Computed values

## PbLa2SnO6 (space group R3)
LDA results
m_h* (harmonic average over directions): 1.998 m0

## wurtzite aluminum nitride, at 6 GPa
PBEsol results
m_h* (harmonic average over directions): 0.671 m0

## rutile (titanium dioxide)
PW91 results
m_h* (harmonic average over directions): 3.310 m0
measured: TiO2 (anatase, I41/amd): hole mass 0.8 m_e

## hafnium silicate (space group Pmmm), at 5 GPa
PBEsol results
m_h* (harmonic average over directions): 2.148 m0

## magnesium germanium arsenide (space group Pna21)
GLLB-SC results
m_h* (harmonic average over directions): 0.259 m0

## Ga8Te2Se3S3 (space group P3m1)
revPBE+D3(BJ) results
m_h* (harmonic average over directions): 0.291 m0

## Pb2STe (space group Pmm2), +3% biaxial strain in the (100) plane, other dimensions held
PBE results
m_h* (harmonic average over directions): 0.169 m0

## Ga3AlO6 (space group Cm), +1.6% biaxial strain in the (001) plane, other dimensions held
PBEsol results
remark: doubtful
m_h* (harmonic average over directions): 5.091 m0

## Pb3SeO6 (space group Cmcm), on the lattice of Pb3SO6
r2SCAN+rVV10 results
remark: doubtful
m_h* (harmonic average over directions): 2.622 m0

## Ba2ZrTiO6 (space group Fm-3m)
LDA results
m_h* (harmonic average over directions): 1.173 m0

## ZrSiO4 (space group P-421m), at 2.5 GPa
r2SCAN results
m_h* (harmonic average over directions): 2.198 m0

## cubic cesium lead chloride (space group Pm-3m)
PBE results
m_h* (harmonic average over directions): 0.184 m0